| compound | case | functional | remark | activation barrier (from the adsorbed state) [eV] |
|---|---|---|---|---|
| a-Al2O3 slab with 7.2 surface OH per nm² | reaction O-H* + AlMe3 → O-AlMe2* + CH4 (AlMe3 = trimethylaluminium), slab cell with a surface area of 1.11 nm² | rev-vdW-DF2//r2SCAN+rVV10 | r2SCAN+rVV10 missed its lab check on barriers; a lower path may exist; includes a surface proton's move; one patch of a glass that a learned potential made; the slab has a lower form | 0.29 |